First-principles data

| Formula | Symmetry | Functional | Remark | ΔE_f [eV per atom] |
|---|---|---|---|---|
| IrAgCu₂ | P3m1 | GGA-PBE | - | 0.17 |
| HfTaC₂ | P4/nmm | LDA | doubtful: it includes the strain energy of another functional's geometry | -0.92 |